DFT results

crystal & symmetry & method & cell volume per atom [Å³ per atom] \\
\hline
B$_5$As$_2$P$_3$ & R3m & DFT (LDA) & 12 \\
SnSi6C2Ge5 & R3m & DFT-PBEsol & 19 \\